Relaxed structures from a DFT study of interstitial Ni at the perfect screw dislocation in GaAs (F-43m)

They can include metastable forms and reference structures, such as a clean host or a free molecule. Learned potentials proposed many of the starting structures, and made any amorphous part.

The defect in the dipole's cell (As288Ga288Ni, charge +1, net moment 1 μB), relaxed in r2SCAN:
577
Lattice="21.2493 -19.6576 2.0034 20.655 19.6576 -2.0062 0 0 16.0337" pbc="T T T"
Ga 30.107 10.23 -0.974
As 27.777 9.46 -0.755
Ga 13.839 6.888 -0.675
As 13.845 9.343 -0.746
As 25.461 6.184 -0.559
Ga 16.158 10.178 -0.595
Ga 23.123 10.263 -0.566
As 16.158 12.634 -0.559
Ga 25.432 13.556 -0.592
As 18.509 6.125 -0.502
Ga 20.817 6.968 -0.484
As 20.81 9.422 -0.527
As 23.116 12.718 -0.505
Ga 18.467 13.476 -0.471
Ga 18.535 3.673 -0.358
As 18.443 15.93 -0.324
Ga 20.743 16.785 -0.295
Ga 40.735 0.403 0.027
Ga 29.971 0.598 0.022
As 20.666 19.234 -0.03
Ga 5.793 0.482 0.113
As 25.64 -3.675 0.394
Ga 14.12 -2.956 0.383
Ga 27.912 -2.832 0.367
As 5.691 2.922 0.386
Ga 35.992 3.605 0.424
As 33.678 2.725 0.59
Ga 8.005 3.696 0.621
As 11.852 -3.885 0.694
As 8.011 6.163 0.734
As 30.417 -6.934 0.817
Ga 11.811 -6.3 0.772
Ga 31.288 6.948 0.903
As 10.337 9.406 0.981
As 31.291 9.405 0.98
As 9.46 -6.973 1.119
Ga 10.33 6.941 1.063
Ga 32.727 -6.142 1.194
As 28.94 6.243 1.219
Ga 12.669 10.174 1.208
As 32.7 -3.652 1.3
As 12.726 2.784 1.331
Ga 28.919 3.823 1.308
Ga 26.615 10.277 1.293
As 15.017 6.09 1.375
As 17.325 9.379 1.427
As 24.295 9.455 1.423
As 26.617 12.737 1.364
Ga 14.987 13.451 1.43
Ga 7.043 -2.769 1.528
Ni 29.591 -1.251 1.485
Ga 15.028 3.633 1.522
As 21.986 6.158 1.529
Ga 17.33 6.923 1.478
Ga 24.296 7.002 1.453
Ga 19.637 10.218 1.478
As 19.628 12.673 1.527
Ga 21.937 13.515 1.523
As 4.742 -3.642 1.585
Ga 35.04 -2.923 1.585
As 26.638 2.912 1.59
As 10.712 -0.571 1.661
As 19.704 2.851 1.684
Ga 22.002 3.705 1.672
As 21.903 15.967 1.681
As 34.876 -0.48 1.908
Ga 12.944 0.368 1.919
As 17.498 -0.455 2.026
As 24.311 -0.397 2.001
Ga 2.289 0.439 2.004
Ga 19.787 0.405 1.974
Ga 37.212 0.374 2.007
Ga 26.564 0.458 1.954
As 6.96 -0.334 2.096
As 20.013 -16.804 2.292
Ga 22.317 -15.95 2.308
As 22.185 -3.695 2.295
Ga 17.565 -2.905 2.277
As 22.291 -13.495 2.445
As 19.918 -6.991 2.444
Ga 22.227 -6.149 2.45
As 15.266 -3.755 2.405
Ga 24.479 -2.833 2.353
As 37.172 2.814 2.385
Ga 4.538 3.732 2.407
Ga 17.628 -12.746 2.49
Ga 24.603 -12.655 2.519
As 17.618 -10.288 2.542
As 24.603 -10.192 2.548
Ga 19.932 -9.448 2.493
Ga 15.278 -6.209 2.539
As 15.31 -13.589 2.587
As 26.926 -6.875 2.608
As 29.299 -3.508 2.62
Ga 10.611 -2.917 2.613
Ga 26.92 -9.346 2.681
Ga 29.266 -6.065 2.749
As 9.177 3.013 2.722
Ga 32.483 3.614 2.726
Ga 12.966 -9.482 2.758
As 12.968 -7.032 2.773
As 32.471 6.082 2.83
Ga 30.112 10.243 3.038
Ga 29.949 0.533 3.068
Ga 9.077 0.607 3.068
As 11.523 6.11 3.135
As 33.924 -7.03 3.196
Ga 8.29 -6.103 3.188
As 30.129 2.946 3.217
Ga 11.524 3.641 3.23
Ga 13.841 6.917 3.335
Ga 27.777 7.005 3.278
As 13.834 9.378 3.265
As 27.784 9.459 3.269
As 8.315 -3.633 3.362
Ga 31.628 -2.872 3.394
Ga 16.154 10.189 3.412
Ga 23.119 10.255 3.443
As 16.148 12.646 3.448
Ga 25.428 13.547 3.408
As 18.501 6.113 3.506
As 25.461 6.192 3.453
Ga 20.811 6.96 3.523
As 20.807 9.414 3.48
As 23.114 12.709 3.5
Ga 18.46 13.484 3.538
As 36.226 -3.751 3.572
Ga 3.548 -2.834 3.648
As 16.215 2.809 3.587
Ga 25.467 3.742 3.584
Ga 38.528 -2.903 3.697
As 23.17 2.891 3.697
Ga 18.523 3.658 3.653
As 18.432 15.939 3.687
Ga 20.733 16.792 3.718
As 38.458 -0.452 3.946
As 3.391 -0.395 3.99
As 20.942 -0.426 4.006
As 27.819 -0.339 3.961
Ga 16.259 0.371 3.97
Ga 23.21 0.445 3.987
Ga 40.753 0.404 4
As 20.643 19.24 3.991
As 13.933 -0.484 4.07
Ga 5.657 0.439 4.075
Ga 33.9 0.381 4.069
As 23.485 -16.77 4.288
Ga 18.831 -15.999 4.326
As 18.729 -3.731 4.296
Ga 21.025 -2.875 4.27
Ga 18.756 -6.185 4.442
As 25.684 -3.648 4.405
Ga 14.075 -2.929 4.39
As 31.674 -0.56 4.413
As 5.712 2.907 4.395
As 18.803 -13.543 4.473
As 25.765 -13.471 4.529
Ga 21.116 -12.699 4.457
As 21.105 -10.243 4.498
Ga 23.42 -9.404 4.536
As 16.449 -7.027 4.529
As 23.408 -6.946 4.477
Ga 27.978 -2.769 4.489
Ga 35.993 3.638 4.453
Ga 14.143 -12.773 4.639
Ga 16.454 -9.482 4.564
Ga 25.72 -6.105 4.572
As 33.686 2.792 4.639
Ga 28.078 -12.652 4.699
As 14.142 -10.321 4.71
As 28.079 -10.196 4.707
As 11.743 -3.666 4.679
Ga 7.999 3.833 4.68
As 30.412 -6.942 4.838
Ga 11.759 -6.151 4.773
As 7.988 6.256 4.757
Ga 30.401 -9.41 4.926
Ga 31.283 6.928 4.901
As 10.338 9.421 4.986
As 31.287 9.39 4.981
As 9.451 -6.951 5.135
Ga 10.332 6.959 5.066
Ga 32.771 -6.301 5.197
As 28.966 6.136 5.226
As 32.829 -3.887 5.304
Ga 28.955 3.665 5.34
Ga 12.668 10.178 5.251
Ga 26.603 10.286 5.298
As 12.719 2.734 5.369
As 15.011 6.073 5.379
As 17.323 9.375 5.43
As 24.29 9.452 5.432
As 26.601 12.737 5.375
Ga 7.062 -2.812 5.501
Ga 15.026 3.608 5.538
As 21.981 6.16 5.537
Ga 17.325 6.917 5.485
Ga 24.289 6.998 5.464
Ga 19.637 10.218 5.483
As 19.631 12.675 5.531
Ga 14.988 13.443 5.452
Ga 21.943 13.52 5.528
As 4.748 -3.658 5.585
Ga 35.095 -2.95 5.6
As 26.628 2.929 5.601
Ga 9.042 0.555 5.673
As 19.702 2.851 5.691
Ga 22.001 3.708 5.679
As 21.914 15.975 5.682
As 35.15 -0.5 5.937
Ga 26.668 0.5 5.932
As 17.489 -0.463 5.976
As 6.834 -0.391 6.026
As 24.391 -0.385 6.013
Ga 2.283 0.438 6.048
Ga 19.766 0.403 5.955
Ga 37.393 0.381 6.018
Ga 12.849 0.328 6.134
As 20.011 -16.808 6.294
Ga 22.314 -15.96 6.31
As 22.2 -3.686 6.308
Ga 17.554 -2.911 6.272
As 15.257 -3.764 6.386
Ga 24.499 -2.828 6.354
As 37.201 2.814 6.385
Ga 4.534 3.728 6.389
As 22.289 -13.505 6.45
Ga 17.634 -12.733 6.502
Ga 24.6 -12.665 6.527
Ga 19.937 -9.44 6.504
As 19.925 -6.984 6.456
Ga 15.274 -6.218 6.534
Ga 22.235 -6.141 6.46
As 15.319 -13.566 6.609
As 17.624 -10.278 6.556
As 24.589 -10.21 6.556
As 26.899 -6.931 6.611
As 29.227 -3.656 6.603
Ga 12.96 -9.488 6.73
Ga 26.907 -9.389 6.684
As 12.957 -7.034 6.719
As 9.17 2.869 6.654
Ga 29.218 -6.115 6.781
Ga 10.609 -3.017 6.826
Ga 32.439 3.643 6.781
As 32.463 6.105 6.848
As 31.68 -0.605 6.974
Ga 30.107 10.228 7.041
As 10.695 -0.592 7.084
As 11.506 6.104 7.136
Ga 8.269 -6.11 7.208
Ga 31.571 -3.031 7.183
Ga 11.478 3.64 7.204
Ga 27.774 7.007 7.242
As 33.92 -7.028 7.266
As 30.128 2.865 7.328
Ga 13.838 6.887 7.341
As 13.844 9.341 7.271
As 27.779 9.455 7.256
As 8.272 -3.654 7.402
Ga 16.157 10.177 7.422
Ga 25.432 13.557 7.424
As 18.508 6.125 7.515
As 25.461 6.189 7.458
Ga 20.816 6.969 7.534
As 20.809 9.423 7.49
Ga 23.122 10.265 7.45
As 16.157 12.632 7.458
As 23.115 12.72 7.511
Ga 18.466 13.475 7.546
As 36.23 -3.762 7.61
As 16.238 2.816 7.604
Ga 25.47 3.74 7.612
Ga 38.528 -2.907 7.722
Ga 3.564 -2.827 7.65
As 23.169 2.891 7.702
Ga 18.534 3.674 7.661
As 18.445 15.929 7.696
Ga 20.744 16.784 7.724
Ga 33.834 0.331 7.875
As 38.468 -0.46 8.014
As 3.489 -0.383 8.004
As 20.913 -0.421 8.003
As 27.782 -0.39 7.978
Ga 16.423 0.381 7.976
Ga 23.199 0.443 7.965
Ga 40.746 0.404 8.039
As 20.668 19.233 7.987
As 14.184 -0.506 8.059
Ga 5.792 0.481 8.129
As 23.477 -16.769 8.299
Ga 18.845 -15.987 8.336
As 18.716 -3.723 8.301
Ga 21.014 -2.87 8.271
Ga 29.991 0.558 8.313
Ga 18.749 -6.178 8.449
As 25.692 -3.659 8.41
Ga 14.119 -2.956 8.4
As 5.69 2.921 8.402
Ga 35.991 3.613 8.445
As 18.812 -13.536 8.479
As 25.765 -13.474 8.54
Ga 21.122 -12.697 8.463
As 21.108 -10.243 8.506
Ga 23.42 -9.405 8.545
As 16.438 -7.016 8.538
As 23.408 -6.95 8.486
Ga 28.003 -2.814 8.494
Ga 16.448 -9.473 8.573
Ga 25.721 -6.115 8.574
As 33.683 2.737 8.616
Ga 8.005 3.694 8.638
Ga 14.135 -12.747 8.652
Ga 28.072 -12.635 8.744
As 14.126 -10.285 8.719
As 28.077 -10.184 8.732
As 11.852 -3.885 8.71
As 30.407 -6.952 8.85
Ga 11.811 -6.301 8.788
As 8.01 6.16 8.751
Ga 30.409 -9.416 8.945
Ga 31.289 6.957 8.917
As 10.336 9.398 8.998
As 31.293 9.413 8.996
As 9.46 -6.974 9.134
Ga 10.329 6.936 9.079
Ga 32.719 -6.167 9.215
As 28.944 6.253 9.229
Ga 12.668 10.166 9.228
As 32.717 -3.687 9.312
As 12.724 2.785 9.348
Ga 28.951 3.833 9.302
Ga 26.617 10.276 9.304
As 15.016 6.091 9.392
As 17.324 9.379 9.444
As 24.295 9.46 9.439
As 26.619 12.737 9.378
Ga 14.985 13.445 9.448
Ga 7.042 -2.769 9.545
Ga 15.027 3.633 9.54
As 21.988 6.161 9.546
Ga 17.329 6.923 9.495
Ga 24.296 7.009 9.467
Ga 19.636 10.219 9.495
As 19.628 12.673 9.545
Ga 21.937 13.515 9.541
As 4.742 -3.641 9.602
Ga 35.046 -2.933 9.602
As 26.662 2.911 9.598
As 10.711 -0.57 9.677
As 19.706 2.853 9.703
Ga 22.005 3.707 9.687
As 21.903 15.967 9.7
As 34.931 -0.486 9.916
Ga 12.942 0.369 9.936
Ga 26.602 0.446 9.92
As 17.497 -0.453 10.048
As 24.338 -0.395 10.01
Ga 2.29 0.438 10.022
Ga 19.785 0.407 9.998
Ga 37.248 0.376 10.018
As 6.959 -0.334 10.113
As 20.014 -16.805 10.307
Ga 22.317 -15.952 10.324
As 22.19 -3.693 10.307
Ga 17.565 -2.904 10.294
Ga 24.487 -2.836 10.343
As 15.266 -3.753 10.422
As 37.18 2.815 10.398
Ga 4.537 3.729 10.424
As 22.287 -13.499 10.461
Ga 17.631 -12.742 10.507
Ga 24.598 -12.664 10.535
Ga 19.934 -9.445 10.509
As 19.92 -6.989 10.459
Ga 22.228 -6.146 10.463
As 15.315 -13.583 10.605
As 17.621 -10.285 10.559
As 24.593 -10.205 10.565
As 26.909 -6.908 10.622
Ga 15.279 -6.206 10.556
As 29.27 -3.632 10.618
Ga 10.611 -2.917 10.629
Ga 26.905 -9.365 10.696
As 9.175 3.013 10.74
Ga 32.487 3.644 10.747
Ga 12.968 -9.477 10.774
As 12.969 -7.028 10.79
Ga 29.238 -6.103 10.792
As 32.482 6.106 10.846
Ga 30.043 0.609 10.895
Ga 9.076 0.607 11.085
Ga 30.113 10.249 11.053
As 33.924 -7.04 11.217
Ga 8.29 -6.103 11.203
Ga 11.523 3.641 11.249
As 11.522 6.109 11.154
As 30.138 3.01 11.256
Ga 27.78 7.015 11.286
As 13.833 9.377 11.285
As 27.785 9.467 11.284
As 8.315 -3.633 11.378
Ga 31.576 -2.935 11.357
Ga 13.841 6.915 11.354
Ga 16.153 10.189 11.431
Ga 25.43 13.545 11.424
As 18.501 6.114 11.523
As 25.464 6.2 11.464
Ga 20.811 6.961 11.539
As 20.807 9.415 11.497
Ga 23.12 10.256 11.46
As 16.149 12.645 11.466
As 23.115 12.71 11.518
As 36.224 -3.759 11.592
As 16.214 2.81 11.604
Ga 25.477 3.752 11.57
Ga 18.46 13.484 11.556
Ga 38.526 -2.907 11.717
Ga 3.548 -2.835 11.666
As 23.182 2.895 11.71
Ga 18.522 3.66 11.669
As 18.43 15.939 11.707
Ga 20.732 16.792 11.737
As 27.931 -0.341 11.887
As 38.465 -0.456 11.968
As 3.39 -0.396 12.01
As 20.961 -0.421 12.024
Ga 16.257 0.372 11.988
Ga 23.236 0.449 11.991
Ga 33.937 0.369 12.048
Ga 40.758 0.402 12.021
As 20.641 19.24 12.015
As 13.932 -0.483 12.088
Ga 5.656 0.438 12.094
As 31.707 -0.584 12.24
As 23.485 -16.772 12.304
Ga 18.836 -15.996 12.343
As 18.732 -3.726 12.312
Ga 21.029 -2.871 12.28
As 25.685 -3.642 12.406
Ga 14.076 -2.927 12.407
Ga 27.985 -2.778 12.446
As 5.712 2.907 12.413
As 18.806 -13.541 12.489
As 25.763 -13.475 12.546
Ga 21.118 -12.698 12.474
As 21.106 -10.241 12.515
As 16.453 -7.022 12.546
As 23.407 -6.943 12.491
Ga 18.76 -6.18 12.458
Ga 36.001 3.637 12.466
Ga 16.46 -9.475 12.58
Ga 23.419 -9.402 12.552
Ga 25.72 -6.104 12.578
As 33.695 2.781 12.64
Ga 14.152 -12.76 12.654
Ga 28.076 -12.657 12.716
As 14.148 -10.31 12.727
As 28.076 -10.204 12.722
As 11.744 -3.664 12.696
Ga 7.999 3.833 12.699
Ga 11.76 -6.148 12.79
As 7.989 6.256 12.775
Ga 30.402 -9.429 12.949
As 30.412 -6.973 12.857
Ga 31.288 6.944 12.914
As 10.339 9.418 13.009
As 31.29 9.401 12.999
Ga 10.334 6.956 13.088
As 9.452 -6.947 13.152
Ga 32.764 -6.304 13.213
As 32.796 -3.889 13.301
Ga 28.954 3.715 13.334
As 28.965 6.173 13.25
Ga 12.668 10.182 13.27
Ga 26.604 10.287 13.315
As 12.719 2.734 13.387
As 15.012 6.073 13.397
As 17.324 9.376 13.448
As 24.291 9.451 13.449
As 26.602 12.737 13.392
Ga 7.063 -2.812 13.518
Ga 17.325 6.917 13.502
Ga 24.291 6.997 13.478
Ga 19.638 10.218 13.5
As 19.632 12.674 13.548
Ga 14.988 13.446 13.469
Ga 21.944 13.52 13.545
As 4.75 -3.659 13.601
Ga 35.071 -2.962 13.609
As 26.638 2.956 13.6
Ga 15.025 3.608 13.555
As 21.982 6.16 13.553
Ga 9.041 0.554 13.691
As 19.704 2.852 13.705
Ga 22.003 3.709 13.688
As 21.915 15.975 13.699
Ga 26.727 0.529 13.801
As 35.142 -0.51 13.946
As 17.494 -0.461 13.99
As 6.834 -0.392 14.043
As 24.444 -0.375 14.021
Ga 19.773 0.404 13.968
Ga 37.388 0.374 14.037
Ga 2.282 0.438 14.069
Ga 12.848 0.328 14.152
As 20.013 -16.809 14.311
Ga 22.315 -15.96 14.327
As 22.199 -3.68 14.32
Ga 17.557 -2.909 14.288
Ga 24.498 -2.824 14.348
As 15.26 -3.762 14.402
As 37.203 2.809 14.4
Ga 4.534 3.73 14.407
As 22.289 -13.505 14.468
Ga 17.637 -12.732 14.518
Ga 24.6 -12.666 14.544
Ga 19.939 -9.438 14.521
As 19.927 -6.981 14.473
Ga 22.238 -6.139 14.474
As 15.322 -13.566 14.624
As 17.626 -10.276 14.573
As 24.588 -10.211 14.572
As 26.893 -6.933 14.622
Ga 15.277 -6.215 14.551
As 29.218 -3.667 14.577
Ga 12.964 -9.482 14.747
Ga 26.905 -9.393 14.697
As 12.96 -7.029 14.737
As 9.171 2.869 14.672
Ga 29.212 -6.127 14.781
Ga 10.61 -3.017 14.843
As 31.659 -0.607 14.805
Ga 32.474 3.646 14.774
As 32.462 6.106 14.859
As 10.695 -0.592 15.102
Ga 8.269 -6.11 15.226
Ga 31.546 -3.017 15.187
Ga 11.479 3.64 15.223
As 11.508 6.104 15.156
As 33.92 -7.022 15.282
As 30.125 2.929 15.349
Ga 27.77 7.015 15.269
As 8.273 -3.653 15.42
As 36.218 -3.758 15.623
As 16.239 2.816 15.619
Ga 25.464 3.734 15.622
Ga 38.518 -2.907 15.738
Ga 3.565 -2.827 15.667
As 23.165 2.892 15.715
Ga 33.8 0.322 15.864
As 38.452 -0.46 16.04
As 3.49 -0.383 16.022
As 20.927 -0.419 16.012
As 27.697 -0.395 16.004
Ga 16.424 0.38 15.99
Ga 23.216 0.445 15.969
As 14.185 -0.506 16.075
As 23.478 -16.768 16.317
As 18.719 -3.722 16.318
Ga 21.018 -2.868 16.287
Ga 18.847 -15.989 16.352
As 18.812 -13.538 16.497
Ga 21.122 -12.698 16.481
As 21.108 -10.244 16.524
As 23.404 -6.952 16.504
Ga 18.75 -6.177 16.466
As 25.767 -13.47 16.558
Ga 16.449 -9.473 16.59
Ga 23.42 -9.407 16.562
As 16.439 -7.016 16.555
Ga 25.718 -6.13 16.59
Ga 14.138 -12.748 16.666
As 14.126 -10.286 16.736
As 28.078 -10.177 16.749
Ga 28.074 -12.63 16.762
Ga 30.41 -9.409 16.965
